DFT results

Pd3Cu2Au3 in Amm2, #38 was studied in rSCAN (remark: doubtful: it includes the strain energy of another functional's geometry), where its ΔE_mix vs. Cmmm Pd3Cu5 and Cmmm Pd3Au5 equals -4.388 meV per atom.